Computed values

## SbSeBr in P21/m
r²SCAN+D4 results
volume: 31 Å^3/atom

## CsSc2Zr14Ga4Si10Sb2 in Cmmm
r²SCAN results
volume: 20 Å^3/atom

## SrYGa2As3 in P3m1
r²SCAN results
volume: 25 Å^3/atom

## VAsO4 in Cmcm
HSE06 results
volume: 12 Å^3/atom

## K2NiF4-type Ba2ZrS4
vdW-DF3-opt2 results
volume: 27 Å^3/atom

## Dy3CdO2(BH4)2Br4F in Pm
r²SCAN+rVV10 results
volume: 14 Å^3/atom

## Bi6Se in R-3m
r²SCAN+D4 results
volume: 35 Å^3/atom

## TiNb2O6 in P42/mnm
r²SCAN results
volume: 11 Å^3/atom

## CrHf2N4 in Pbam
r²SCAN results
volume: 11 Å^3/atom

## BaCu11Al2 in Ibam
r²SCAN results
volume: 14 Å^3/atom

## Hf3ZrO8 in P-42m
r²SCAN results
volume: 11 Å^3/atom

## Au3Ti10N9 in R-3m
r²SCAN results
volume: 11 Å^3/atom

## Ti13W2O32 in C2
r²SCAN+rVV10 results
volume: 11 Å^3/atom

## Rb6Pb6Ti4Si2O21 in P-31m
r²SCAN results
volume: 19 Å^3/atom

## Tl2TiO5 in Pnma
r²SCAN results
volume: 13 Å^3/atom

## CuIn5Al4F30 in P-1
r²SCAN+rVV10 results
volume: 12 Å^3/atom

## PrNiGa in Pnma
r²SCAN results
volume: 19 Å^3/atom

## ThRu2Si2 in I4/mmm
r²SCAN results
volume: 17 Å^3/atom

## HgV2TeO8 in P21/c
r²SCAN results
volume: 16 Å^3/atom

## LiBSe2 in P-4m2
r²SCAN+rVV10 results
volume: 17 Å^3/atom

## Pd2Cu10AuZn3Sb2 in I4/mmm
r²SCAN results
volume: 14 Å^3/atom

## LaRuAl in Pnma
r²SCAN results
volume: 21 Å^3/atom

## La2NiHfO6 in P21/c
r²SCAN+U+rVV10 results
volume: 13 Å^3/atom

## V6Ag3C4 in P-31m
r²SCAN results
volume: 12 Å^3/atom